DFT results

vdW-DF-cx gives trigonal Ga₄AsSb₃ in P3m1 (remark: doubtful: it includes the strain energy of another functional's geometry) an E_f of -0.12 eV per atom.

HSE predicts that RbAuC2 in P42/mmc has a volume per atom of 28.1 A^3/atom.

GGA-PBEsol predicts that monoclinic WB in P2₁/m has a mean density of states in a window of roughly ±0.4 eV centred on EF of 0.386 states/eV per atom.

PET-OMAD-S (machine-learned potential) gives orthorhombic Cd₂Mg₂SeS₃ in Imm2 a modulus of rigidity (Hill average) of 40.23 GPa, a Young's modulus E in the Hill approximation of 102.2 GPa, a highest Gamma-point phonon wavenumber of the calculated cell of 280.6 1/cm, a mixing enthalpy with respect to I41/amd MgCdS₂ and I41/amd MgCdSe₂ of 10.87 meV/atom, a Poisson's ratio νH in the Hill approximation of 0.270 and an isotropic aggregate VP of 5.152 km s⁻¹.

HSEsol predicts that orthorhombic CuV₃ in Cmmm has a mean density of states in a window of roughly ±0.2 eV centred on EF of 0.624 states/eV per atom and a mean Fermi velocity ⟨vF⟩ of 4.459 10⁵ m/s.

HSE predicts that hexagonal CdMgSSe in P6₃mc has a lowest optical-branch frequency at the BZ center (negative for an imaginary mode) of 31.57 1/cm.

HSE predicts that Na3ClF2 in P-3m1 has a theoretical density of 2.531 g/cm3, an avg. NN distance rNN of 2.454 Å, an a-axis length of 3.531 Å, a c lattice constant of 8.655 Å and an average of the 6 shortest interatomic distances from the Cl site of 2.700 Å.

mBJ predicts that monoclinic SnSrS₂ in Cm has a computed band gap Eg of 0.95 eV.

LDA predicts that orthorhombic Pt₃K₂Te₄ in Fmmm (remark: doubtful: it relaxed to a cell whose proportions differ from the given one's by over 8%) has a volume per atom of 27.3 A^3/atom.

r²SCAN gives tetragonal HgCd₄Te₅ in I4̄m2 an E_f of -0.49 eV per atom.

SevenNet-0 (machine-learned potential) predicts that Cd3Se2Te in P3m1 (+3% biaxial strain in the (0001) plane, other dimensions held) has a total energy per atom referenced to zero strain of 14.09 meV/atom and an average in-plane stress (σxx + σyy)/2 (tensile > 0) of 2.244 GPa.

r2SCAN+D3(BJ) predicts that monoclinic Au₂Br₃Cl in Pm (pressurized to 4 GPa) has a volume per atom of 23.0 A^3/atom.